According to HSE, Mg3Se2S (space group Cc) has a calculated min. direct gap of 3.85 eV and a calculated E_gap with SO coupling of 3.76 eV.
According to HSE, AlIrO4 (space group Cmmm) has a calculated min. direct gap of 1.11 eV.